First-principles data

Be on B's site next to Be on B's site in BN in F-43m (charge -1, spin 1/2, about C2v symmetry, nucleus: N with 4 B at 1.55 to 1.57 Å, 2.47 Å from the atom with the most spin, mean of 4 alike) was studied in PBEsol on HSE06 geometries, where its ¹⁴N isotropic hyperfine coupling constant equals 1.27 MHz, its dipolar hyperfine coupling T of ¹⁴N (A∥ = A_iso + 2T) equals 1.64 MHz, its ¹⁴N quadrupole coupling constant e²qQ/h equals 0.22 MHz and its N↑ − N↓ in the atom's Voronoi cell equals 0.025 electrons.
The Hf_Al–Hf_Al complex in AlN (charge 0, spin 1, about Cs symmetry, nucleus: N with 2 Al at 1.80 to 1.85 Å and 2 Hf at 2.06 Å, 2.06 Å from the atom with the most spin) was studied in PBEsol on HSE06 geometries (remark: the ground state is unsure), where its ¹⁴N isotropic hyperfine coupling constant equals 0.23 MHz, its dipolar hyperfine coupling T of ¹⁴N (A∥ = A_iso + 2T) equals 1.06 MHz, its ¹⁴N quadrupole coupling constant e²qQ/h equals 0.56 MHz and its N↑ − N↓ in the atom's Voronoi cell equals 0.120 electrons.